tetragonal Zr-Cd-Al compound Zr2CdAl in P4/mmm | GGA-PBEsol | min. optical phonon freq. at Γ (imag. as negative): 98.05 cm⁻¹
RaSrBiSbO6 in F-43m | PET-MAD-S 1.6 (machine-learned potential) | min. optical phonon freq. at Γ (imag. as negative): -154.3 cm⁻¹
monoclinic Ir-Ag-Cu compound IrAgCu2 in P2/m | MACE-MPA-0 (machine-learned potential) | min. optical phonon freq. at Γ (imag. as negative): 55.77 cm⁻¹
cubic CaLa2O4 (calcium lanthanum oxide) in Fd-3m | SevenNet-0 (machine-learned potential) | min. optical phonon freq. at Γ (imag. as negative): 48.09 cm⁻¹
Mn2Rh3Ge in P63/mmc | PET-OMat-S (machine-learned potential) (remark: not the ground state) | min. optical phonon freq. at Γ (imag. as negative): -71.31 cm⁻¹
orthorhombic BaScAgTe3 (barium scandium silver telluride) in Cmcm | GGA-PBEsol | min. optical phonon freq. at Γ (imag. as negative): 34.43 cm⁻¹
hexagonal Rb2UF6 (rubidium uranium fluoride) in P-62m | LDA+U (remark: doubtful) | min. optical phonon freq. at Γ (imag. as negative): 57.62 cm⁻¹
monoclinic SnF4 (tin fluoride) in C2/c, at 2 GPa | PET-OMat-S+D3(BJ) (machine-learned potential) | min. optical phonon freq. at Γ (imag. as negative): 114.5 cm⁻¹